DFT results

The (100) surface of KMnP (potassium manganese phosphide) (P4/nmm, No. 129) (9.5 Å thick) was studied in DFT (PBE) (remark: not the ground state), where its surface formation energy equals 0.66 J m⁻².

The (10$\bar{1}$0) surface of InAlS$_3$ (indium aluminum sulfide) (P6$_3$/mmc, No. 194) (13.5 Å thick) was studied in DFT-LDA, where its surface formation energy equals 0.52 J m⁻².